Simulation summary

When Cu$_{3}$AgZn$_{2}$Sn$_{2}$S$_{8}$ [P1] is calculated with r²SCAN, the E$_{mix}$ (ref. Cu$_{2}$ZnSnS$_{4}$ and Ag$_{2}$ZnSnS$_{4}$, both Pmc21) is 5.380 meV per atom.